Ti5MnAl2 (space group I4/mmm) by DFT (r2SCAN) => (ρλ)_max (worst transport axis) 33.4 ×10⁻¹⁶ Ω m², transport spin polarization 20 %